Simulation summary

Calculations on NH3 adsorbed on an α-cristobalite SiO2(101) slab carrying 4.9 NH2 per nm² (adsorbed without dissociation, 0.61/nm²) with r2SCAN+rVV10 (remark: not checked against measurements; the surface is metastable, as it has a lower form) yield an E_slab+ads − E_slab − E_ads,free of -0.42 eV.

Calculations on CH2/β-Si3N4(0001) with 6.0 NH2 and 6.0 NH per nm² (adsorbed without dissociation, 0.67/nm²) with ωB97M-V//r2SCAN+rVV10 (remark: not checked against measurements; at best metastable, as a reacted form is lower in r2SCAN+rVV10) yield an E_slab+ads − E_slab − E_ads,free of -1.87 eV.

With rev-vdW-DF2, we obtain for N2 on the mixed cobalt/silicon-terminated CoSi2 (110) surface (remark: this method missed its lab check) a chemisorption or physisorption energy (negative if bound) of -0.66 eV and a formation energy ΔEf with respect to gaseous NH3 and H2 of 1.03 eV.

With RPBE-D3//r2SCAN+rVV10, we obtain for SiMe3(OMe) adsorbed on amorphous Al2O3 with 7.2 OH per nm² (coverage 0.90 per nm², intact) (remark: not checked against measurements; one small patch, and a learned potential made the glass; the surface is metastable, as it has a lower form) an E_slab+ads − E_slab − E_ads,free of -1.06 eV.

With r2SCAN+rVV10, we obtain for atomic F adsorbed on GaN(0001), with H on three in four of the top Ga atoms (coverage 0.95 per nm²) (remark: not checked against measurements; a self-trapped state could be lower; the gap nearly closes, so it's sensitive to the cell and method; the slab has an unscreened polarization field; at best metastable, as a reacted form is lower in r2SCAN+rVV10) an E_slab+ads − E_slab − E_ads,free of -3.03 eV and an E(adsorbate/surface) − E(surface) − ½E(F2) of -2.17 eV.

With RPA@PBEsol//r2SCAN+rVV10, we obtain for AlMe3 adsorbed on aminated monoclinic HfO2(001), with 3.8 bridging NH2 and 3.8 bridging OH per nm² (adsorbed without dissociation, 0.95/nm²) (remark: not checked against measurements; counts from the monomer, though the vapour can be largely dimers; the surface is metastable, as it has a lower form) an E_slab+ads − E_slab − E_ads,free of -1.32 eV.

With r2SCAN+rVV10//rev-vdW-DF2, we obtain for BH3 adsorbed on the Rh(211) surface (remark: the same calculation in rev-vdW-DF2 missed its lab check; the slab's lower magnetic state isn't used) a chemisorption or physisorption energy (negative if bound) of -3.06 eV.

Calculations on Mo(CO)6 adsorbed on the Si-terminated (112) surface of tetragonal MoSi2 with RPBE//rev-vdW-DF2 (remark: the same calculation in rev-vdW-DF2 missed its lab check; some starts fell apart, so it may be short-lived) yield a chemisorption or physisorption energy (negative if bound) of 1.01 eV and a ΔE_form (ref. Mo(s), CH4(g), H2O(g), H2(g)) of 12.77 eV.

Calculations on HN(CH3)2 on the mixed aluminum/scandium-terminated Al3Sc (111) surface with optB88-vdW//rev-vdW-DF2 (remark: the same calculation in rev-vdW-DF2 missed its lab check) yield a chemisorption or physisorption energy (negative if bound) of -1.20 eV and a ΔEf (vs. CH4(g), NH3(g), H2(g)) of 0.68 eV.

Calculations on SiBr2I2 adsorbed on Si-terminated TiSi(210) (axes b < c < a) with r2SCAN+rVV10//rev-vdW-DF2 (remark: the same calculation in rev-vdW-DF2 missed its lab check; an adsorbate has partly split; some starts fell apart, so it may be short-lived) yield a chemisorption or physisorption energy (negative if bound) of -2.05 eV and a ΔEf [HBr(g)/SiH4(g)/HI(g)/H2(g) reference] of -4.98 eV.

With ωB97M-V//r2SCAN+rVV10, we obtain for ZnEt2 adsorbed on fluorinated β-Ga2O3(010), with 2.9 terminal F and 8.7 bridging F per nm² (adsorbed without dissociation, 0.73/nm²) (remark: not checked against measurements; the surface is metastable, as it has a lower form; at best metastable, as a reacted form is lower in r2SCAN+rVV10; a bond of the surface opens) an E_slab+ads − E_slab − E_ads,free of -1.46 eV.

Calculations on SiH2I2 on 4H-polytype SiC(0001) whose top Si atoms each carry one OH (adsorbed without dissociation, 1.02/nm²) with ωB97M-V//r2SCAN+rVV10 (remark: not checked against measurements; an idealized termination) yield an E_slab+ads − E_slab − E_ads,free of -0.46 eV.

With RPBE//rev-vdW-DF2, we obtain for Ir(acac)(CO)2 adsorbed on Si-terminated IrSi(011) (axes b < a < c) (acac: acetylacetonate) (remark: the same calculation in rev-vdW-DF2 missed its lab check) a chemisorption or physisorption energy (negative if bound) of -0.68 eV and a ΔE_form (ref. Ir(s), CH4(g), H2O(g), H2(g)) of 9.70 eV.

Calculations on TiCl4 on 1 ML Cl-capped Ge(111) (one Cl atop each top Ge) (adsorbed without dissociation, 0.80/nm²) with HSE06-D3//r2SCAN+rVV10 (remark: not checked against measurements) yield an E_slab+ads − E_slab − E_ads,free of -0.41 eV.

Calculations on EtNH2 adsorbed on bare Ru(0001) (adsorbed without dissociation, 0.99/nm²) with vdW-DF2 (remark: the same calculation in r2SCAN+rVV10 missed its lab check) yield an E_slab+ads − E_slab − E_ads,free of -1.09 eV.

With ωB97M-V//r2SCAN+rVV10, we obtain for SiH2I2 adsorbed on amorphous InGaZnO4 with 6.9 OH per nm² (coverage 0.86 per nm², intact) (remark: not checked against measurements; one small patch, and a learned potential made the glass; the surface is metastable, as it has a lower form; at best metastable, as a reacted form is lower in r2SCAN+rVV10) an E_slab+ads − E_slab − E_ads,free of -0.91 eV.